Formula, Space group, Functional, Bulk modulus [GPa]
YRu2GeP, "I4mm, #107", DFT (PBEsol), 168